DFT results

Eu3BiO7 [P-1, triclinic] / r²SCAN / other spins edge below the valence band top 1.14 eV / other spins edge above the conduction band bottom 0.99 eV
CaCu3(P2O7)2 [P21/c] / r2SCAN+U / other spins edge below the valence band top 0.11 eV / other spins edge above the conduction band bottom 0.44 eV
BaAuPuTe3 [Cmcm, orthorhombic] / r2SCAN+rVV10 / other spins edge below the valence band top 0.45 eV / other spins edge above the conduction band bottom 0.76 eV
Cs2LiVF6 [C2/m, monoclinic] / r2SCAN+U / other spins edge below the valence band top 3.45 eV / other spins edge above the conduction band bottom 1.23 eV
Li2CaUF8 [I-4, tetragonal] / r2SCAN+U / other spins edge below the valence band top 3.40 eV / other spins edge above the conduction band bottom 1.04 eV
Li3V(HPO4)(PO4)(OH) [C2/m, monoclinic] / r2SCAN+U / other spins edge below the valence band top 1.62 eV / other spins edge above the conduction band bottom 1.26 eV
Mn2FeMoO6 [P1, triclinic] / r2SCAN+U / other spins edge below the valence band top 0.47 eV / other spins edge above the conduction band bottom 0.87 eV
Mg30NiMnO32 [P4/mmm, tetragonal] / r2SCAN+U / other spins edge below the valence band top 1.37 eV / other spins edge above the conduction band bottom 0.68 eV